Calculated properties

At the DFT (PBEsol) level, PdPt$_3$Fe$_{12}$ in I4/mmm, No. 139 ([001] axis strained uniaxially by -1%) shows a mean transverse strain of 0.456 %.

According to DFT (PBEsol), MgCd2SeTe2 in P3m1 (-1.6% uniaxial strain along [1-100]) has a mean transverse strain of 0.567 %.

According to DFT (PBEsol), AlBaGeH in P3m1, No. 156 ([0001] axis strained uniaxially by -2.25%) has a mean transverse strain of 0.384 %.

At the PBE+D3(BJ) level, InGa3Se4 in P3m1 (-1.2% uniaxial strain along [11-20]) shows a mean transverse strain of 0.290 %.

At the DFT (PBE) level, InSc$_2$N$_3$ in I4/mmm, No. 139 ([001] axis strained uniaxially by -1.5%) shows a mean transverse strain of 0.418 %.

At the DFT (PBE) level, AlSc$_2$N$_3$ in I4/mmm, No. 139 ([110] axis strained uniaxially by +1%) shows a mean transverse strain of -0.229 %.

According to DFT (PBE), beta-Ge$_3$N$_4$ ([0001] axis strained uniaxially by -0.8%) has a mean transverse strain of 0.159 %.

According to DFT (PBE), AlGaN$_2$ in P3m1, No. 156 ([1-100] axis strained uniaxially by -1%) has a mean transverse strain of 0.237 %.

At the DFT (PBEsol) level, 2H-SiC in P6$_3$mc, No. 186 ([11-20] axis strained uniaxially by -0.75%) shows a mean transverse strain of 0.109 %.

At the DFT (PBEsol) level, MoW$_2$HfN$_4$ in P-6m2, No. 187 ([0001] axis strained uniaxially by +1%) shows a mean transverse strain of -0.270 %.

According to DFT (PBEsol), Re4As6S3 in R3m (-1% uniaxial strain along [11-20]) has a mean transverse strain of 0.250 %.

According to DFT (PBEsol), Ba3Ru2O7 in I4/mmm (-2% uniaxial strain along [001]) has a mean transverse strain of 1.081 %.

According to DFT (PBE), Au5Sn in R32 (-1% uniaxial strain along [11-20]) has a mean transverse strain of 0.434 %.

At the DFT (PBE) level, chalcopyrite InCuSe$_2$ ([001] axis strained uniaxially by -1%) (remark: doubtful) shows a mean transverse strain of 0.363 %.

According to DFT (PBEsol), Cd$_6$S$_2$Se$_3$Te in P31m, No. 157 ([0001] axis strained uniaxially by -1.2%) has a mean transverse strain of 0.389 %.

At the DFT (PBE) level, NbCo$_3$Li$_2$O$_8$ in P6$_3$mc, No. 186 ([11-20] axis strained uniaxially by -1.2%) shows a mean transverse strain of 0.350 %.